First-principles data

compound, space group, system, theory, theoretical Eg [eV], experimental value
Hg2AsBr, "P3m1, no. 156", -, GGA-PBEsol, 0.0, -
Al2AsSb, P-4m2, +1% biaxial strain in the (001) plane, HSE06 hybrid DFT, 1.4, -
Ga3AlPAs3, "Amm2, no. 38", -, GGA-PBE, 0.7, -
Pb2SnTiO6, "P4/mmm, no. 123", -, HSE06 hybrid DFT, 3.0, -
HfTi3VN5, "Cm, no. 8", +2% biaxial strain in the (100) plane, r2SCAN meta-GGA, 0.0, -
SiGe, "Iba2, no. 45", -, r2SCAN meta-GGA, 0.0, "Si0.5Ge0.5 (alloy, amorphous): optical gap 1.45 eV (film, hydrogenated a-Si,Ge:H, about 50 at.% Ge, glow discharge, Tauc plot)"
CdPtInPb, "F-43m, no. 216", -, GGA-PBEsol, 0.0, -
Cu3TeS3Cl, "R3m, no. 160", -, r2SCAN meta-GGA, 1.1, -
CrMoB8, "C2/m, no. 12", -, r2SCAN meta-GGA, 0.0, -
EuScAl8, "C2/m, no. 12", -2.25% uniaxial strain along [010], DFT-LDA, 0.0, -
ZrCo6Ge3Si3, "P-6m2, no. 187", +1.6% uniaxial strain along [1-100], WC, 0.0, -
CsKAgTlCl6, "P4/nmm, no. 129", -, GGA-PBE, 0.0, -